Crystal & Space group & System & Method & Remark & Result \\
\hline
HfZrZn$_4$ & F$\bar{4}$3m, #216 & Zn-site Ga, site fraction 1/16 & rev-vdW-DF2 & - & density of states within about 0.4 eV of the Fermi level 0.921 states/eV per atom \\
BaPtZn & P63/mmc & neutral Zn vacancy, 24-atom cell, from the pure elements & hybrid DFT (HSE06) & doubtful: it includes the strain energy of another functional's geometry & formation energy 1.08 eV \\
ScPd2Cu & Fmmm & - & DFT (PBEsol) & - & volume 14.9 Å³ per atom \\
La$_2$NTe & P4/nmm, #129 & (100) surface plane, film thickness 9.4 Å & DFT (PBEsol) & - & density of states within about 0.2 eV of the Fermi level 0.626 states/eV per atom \\
In$_3$GaAs$_3$Sb & R3m, #160 & Ga-site Fe, site fraction 1/4 & r²SCAN+rVV10 & doubtful: the moment doesn't fit the electron count, so bands are partly filled on this k-mesh & net spin moment of the cell 4.63 μB; largest spin moment on one atom 3.479 μB \\
PuOBr & P4/nmm, #129 & (100) surface plane, film thickness 6.1 Å & optPBE-vdW & - & largest spin moment on one atom 5.001 μB \\
La$_2$Rh$_4$GaSn$_3$ & P$\bar{4}$m2, #115 & neutral Rh vacancy (site 2 of 3), 30-site supercell, all Δμ = 0 relative to the elemental phases & DFT (r2SCAN) & - & formation energy 1.03 eV \\
Ru$_3$Ir$_2$NiAl$_2$ & P4/mmm, #123 & (110) surface plane, film thickness 3.9 Å & DFT (r2SCAN) & - & mean distance to the nearest neighbour 2.500 Å; distance between the film's outermost nuclei 2.195 Å; shortest distance between two atoms 2.458 Å \\
TiAg & - & (101) film, about 14 Å thick & r²SCAN-L & - & density of states within about 0.2 eV of the Fermi level 0.754 states/eV per atom \\
VNi$_2$Ge & P2$_1$/m, #11 & - & DFT (PBEsol) & - & computed band gap 0.00 eV \\
Hf$_4$ZrS$_8$Te$_2$ & - & S-site P (site 2 of 4) in a sheet, site fraction 1/24 & DFT (r2SCAN) & - & work function 5.67 eV \\
Zr$_2$Pt$_2$Ga & C2/c, #15 & (010) surface plane, film thickness 11.2 Å & DFT (r2SCAN) & - & surface energy 1.82 J/m² \\
RbKMgH$_4$ & I4mm, #107 & (100) surface plane, film thickness 10.1 Å & r²SCAN+rVV10 & - & ionization energy 3.69 eV \\
CrPO$_5$ & P4/n, #85 & ultrathin sheet, 1 ML & rVV10 & - & magnetic moment 0.14 μB per atom \\
Al$_4$PAsSb$_2$ & Cm, #8 & (010) surface plane, film thickness 10.4 Å & DFT (r2SCAN) & - & surface energy 0.71 J/m² \\
CaAu4Cd2 & I4/mmm & (100) surface, 10.6 Å film & DFT (r2SCAN) & - & surface energy 1.05 J/m² \\
SrRhAs & P2$_1$3, #198 & (001) surface plane, film thickness 13.0 Å & DFT (r2SCAN) & - & computed band gap 0.00 eV \\
ZrNiGe & P4/nmm, #129 & - & DFT (PBEsol) & - & density of states within about 0.4 eV of the Fermi level 0.597 states/eV per atom \\
Mn$_2$FePd$_3$Ni$_6$ & Amm2, #38 & neutral Mn vacancy (next to 7 Ni and 5 Pd), supercell of 24 atoms & DFT (r2SCAN) & - & mean outward shift of the defect site's first shell of neighbours -0.035 Å; largest shift of a host atom 0.119 Å \\
ScCo$_2$ZnGe$_2$ & P$\bar{3}$m1, #164 & Zn-site Cd, site fraction 1/6 & MACE-MPA-0 (machine-learned potential) & - & substitution energy 1.15 eV \\
LaCuO3 & R-3c & Gd substituting for La, 1 in 8 & PET-OMat-S (machine-learned potential) & - & substitution energy 0.48 eV \\
Sc$_5$GeTe$_5$ & P$\bar{1}$, #2 & Te-site I (site 3 of 3), site fraction 1/15 & r²SCAN+SOC & doubtful: it includes the strain energy of another functional's geometry & substitution energy 0.47 eV \\
Mo$_4$C$_3$ & R3m, #160 & (11$\bar{2}$0) surface plane, film thickness 4.5 Å & DFT (PBEsol) & - & computed band gap 0.00 eV \\
Mg$_2$C$_3$ & Pnnm, #58 & (001) surface plane, film thickness 5.6 Å & MS-PBEl & - & surface energy 1.03 J/m² \\
Hf$_2$RuSi$_2$ & P4/mbm, #127 & (100) surface plane, film thickness 15.6 Å & DFT (PBEsol) & - & surface energy 2.52 J/m² \\
cubic TiC & - & Ti-site Cr, Cr doping level: 12.5% & DFT (r2SCAN) & - & density of states within about 0.4 eV of the Fermi level 0.288 states/eV per atom; spin polarisation near the Fermi level 55.61 %; net spin moment of the cell 2.084 μB; largest spin moment on one atom 1.765 μB \\
Zr$_2$FeNi$_9$ & P4/mmm, #123 & neutral Ni vacancy (site 1 of 4), 48-site supercell, all Δμ = 0 relative to the elemental phases & DFT (r2SCAN) & - & formation energy 1.94 eV \\
La$_3$FeC$_3$ & Cmcm, #63 & - & DFT (PBEsol) & - & lattice constant a 8.639 Å; lattice constant b 10.59 Å; lattice constant c 5.435 Å; density 6.796 g/cm³; mean distance to the nearest neighbour 2.111 Å; shortest distance between two atoms 1.771 Å \\
tetragonal Al$_4$IrNiRu$_4$ & P4mm & neutral Ni-on-Ir antisite defect, periodic cell with 40 atoms & DFT (r2SCAN) & - & density of states within about 0.4 eV of the Fermi level 0.776 states/eV per atom \\
TaNi$_2$Te$_3$ & - & Ni-site Co (9-fold site) in a sheet, site fraction 1/12 & hybrid DFT (HSE06) & - & density of states within about 0.4 eV of the Fermi level 0.318 states/eV per atom \\
Ni$_3$Cu & C2/m, #12 & (010) surface plane, film thickness 6.2 Å & HISS & - & computed band gap 0.00 eV \\
NbIr & - & (001)-oriented film, t ≈ 10 Å, outermost Nb atoms replaced with V & DFT (PBEsol) & - & mean distance to the nearest neighbour 2.594 Å; height between the outermost atoms 7.314 Å; distance from a replaced site to the nearest atom of the rest of the film 2.505 Å \\